Calculated properties

DD-PBE0 on HSE06 geometries run on Ge-I, platinum substitutional (Pt_Ge), at the measured lattice, charge -1, spin 1/2, about Cs symmetry, nucleus: Ge with 1 Pt at 2.39 Å and 3 Ge at 2.44 to 2.49 Å, 2.39 Å from the atom with the most spin, mean of 2 alike (remark: sensitive to the k-mesh; rough, as it's sensitive to the k-mesh; the isotropic part lacks core polarization) finished: a_iso(⁷³Ge) = -48.5 MHz, ⁷³Ge axial hyperfine parameter b (defined by A∥ = a + 2b) = -4.57 MHz
DD-PBE0 on HSE06 geometries run on quartz-type GeO2, silicon–yttrium defect pair (Si_Ge–Y_Ge), charge 0, spin 1/2, about C1 symmetry, nucleus: Ge with 4 O at 1.73 to 1.74 Å, 4.42 Å from the atom with the most spin (remark: a lower, rearranged state exists; the isotropic part lacks core polarization) finished: a_iso(⁷³Ge) = 0.69 MHz, ⁷³Ge axial hyperfine parameter b (defined by A∥ = a + 2b) = -0.02 MHz